Computed values

## bare monoclinic HfO2(-111), surface Hf atom (bonded to 6 O, and to N of the adsorbate; 1.1 Å below the adsorbate-free surface's top heavy atom) beside intact adsorbed SiMe3(NHSiMe3), coverage 0.76 per nm²
r2SCAN ΔSCF on r2SCAN+rVV10 geometries results
remark: its lab check passed, but had no case like this; its calibration, in a metal, may not carry over; at best metastable, as a reacted form is lower; less sure for a transition metal in a compound
E_B(Hf 4f7/2) (adsorbate-free surface E_vac = 0, calibrated to one experimental line): 21.73 eV